First-principles data

At the r2SCAN on HSE06 geometries level, a Mg_Zr center in monoclinic zirconium oxide (charge -1, spin 1/2, about C1 symmetry, nucleus: O with 1 Mg at 2.18 Å and 2 Zr at 2.20 to 2.25 Å, with the most spin) (remark: this charge is never the stable one) shows a ¹⁷O quadrupolar coupling constant CQ of -13.8 MHz and a ∫(ρ↑ − ρ↓) dV over the atom's Voronoi cell of 0.800 electrons.
At the r2SCAN on HSE06 geometries level, a vacancy of O in Si2N2O [Cmc21] (charge +1, spin 1/2, about Cs symmetry, nucleus: O with 2 Si at 1.62 to 1.63 Å, 3.68 Å from the atom with the most spin, mean of 2 alike) (remark: this charge is never the stable one) shows a ¹⁷O quadrupolar coupling constant CQ of -5.15 MHz and a ∫(ρ↑ − ρ↓) dV over the atom's Voronoi cell of 0.003 electrons.
At the r2SCAN on HSE06 geometries level, an O_i center in cubic yttrium(III) oxide (charge +1, spin 1/2, about C1 symmetry, nucleus: O with 4 Y at 2.26 to 2.37 Å, 3.75 Å from the atom with the most spin) shows a ¹⁷O quadrupolar coupling constant CQ of -0.60 MHz and a ∫(ρ↑ − ρ↓) dV over the atom's Voronoi cell of 0.022 electrons.
At the r2SCAN on HSE06 geometries level, an O_C center in β-carborundum (3C polytype, charge +1, spin 1/2, about Td symmetry, nucleus: O with 4 Si at 1.99 to 2.02 Å, part of the defect, 1.99 Å from the atom with the most spin) (remark: the cell is far too small for this state) shows a ¹⁷O quadrupolar coupling constant CQ of 0.00 MHz and a ∫(ρ↑ − ρ↓) dV over the atom's Voronoi cell of 0.020 electrons.
At the r2SCAN on HSE06 geometries level, a vacancy of Al next to interstitial H in alpha-Al2O3 [R-3c] (charge -1, spin 1/2, about C1 symmetry, nucleus: O with 4 Al at 1.86 to 2.08 Å, 2.29 Å from the atom with the most spin) shows a ¹⁷O quadrupolar coupling constant CQ of 3.34 MHz and a ∫(ρ↑ − ρ↓) dV over the atom's Voronoi cell of 0.148 electrons.
At the r2SCAN on HSE06 geometries level, H_i-H_i in zircon-type hafnium orthosilicate (charge -1, spin 1/2, about C2 symmetry, nucleus: O with 1 Si at 1.63 Å and 2 Hf at 2.16 to 2.22 Å, 2.4 Å from the atom with the most spin, mean of 2 alike) (remark: this charge is never the stable one) shows a ¹⁷O quadrupolar coupling constant CQ of -2.76 MHz and a ∫(ρ↑ − ρ↓) dV over the atom's Voronoi cell of 0.024 electrons.
At the r2SCAN on HSE06 geometries level, Mg on Zn's site next to a vacancy of Zn in InGaZnO4 [P2/m] (Ga and Zn ordered in rows, charge -1, spin 1/2, about C1 symmetry, nucleus: O with 3 In at 2.09 to 2.10 Å, 3.08 Å from the atom with the most spin) (remark: this charge is never the stable one) shows a ¹⁷O quadrupolar coupling constant CQ of 2.84 MHz and a ∫(ρ↑ − ρ↓) dV over the atom's Voronoi cell of 0.074 electrons.
According to r2SCAN on HSE06 geometries, a Cr_Hf center in monoclinic hafnium dioxide (charge -1, spin 3/2, about C1 symmetry, nucleus: O with 1 Cr at 1.94 Å and 2 Hf at 2.04 to 2.05 Å, 1.94 Å from the atom with the most spin) has a ¹⁷O quadrupolar coupling constant CQ of -1.97 MHz and a ∫(ρ↑ − ρ↓) dV over the atom's Voronoi cell of 0.013 electrons.
At the r2SCAN on HSE06 geometries level, C_Si-F_O in low quartz (silicon dioxide) (charge 0, spin 1/2, about C1 symmetry, nucleus: O with 1 C at 1.36 Å and 1 Si at 1.64 Å, 1.36 Å from the atom with the most spin) shows a ¹⁷O quadrupolar coupling constant CQ of -9.15 MHz and a ∫(ρ↑ − ρ↓) dV over the atom's Voronoi cell of 0.088 electrons.
At the r2SCAN on HSE06 geometries level, N_O-Va_Ga in monoclinic gallia (charge +3, spin 1/2, on the Ga site with 4 O at a mean 1.84 Å and the O site with 3 Ga at a mean 1.91 Å, about Cs symmetry, nucleus: O with 1 N at 1.32 Å, 1.32 Å from the atom with the most spin) shows a ¹⁷O quadrupolar coupling constant CQ of -14.4 MHz and a ∫(ρ↑ − ρ↓) dV over the atom's Voronoi cell of 0.146 electrons.
At the r2SCAN on HSE06 geometries level, Va_O-Va_Zn in zinc(II) oxide (ZnO) (charge +1, spin 1/2, about C1 symmetry, nucleus: O with 3 Zn at 1.88 to 1.90 Å, 3.48 Å from the atom with the most spin) shows a ¹⁷O quadrupolar coupling constant CQ of 3.38 MHz and a ∫(ρ↑ − ρ↓) dV over the atom's Voronoi cell of 0.043 electrons.
At the HSE level, a Va_O center in rutile titania [P42/mnm, tetragonal] (charge +1, spin 1/2, about Cs symmetry, nucleus: O with 3 Ti at 1.87 to 1.99 Å, 1.99 Å from the atom with the most spin) (remark: the defect's images may have set the spin's place; its structure isn't quite that of the measured centre; the sign means little, as η is near 1) shows a ¹⁷O quadrupolar coupling constant CQ of 1.19 MHz and an EFG asymmetry parameter η of 1.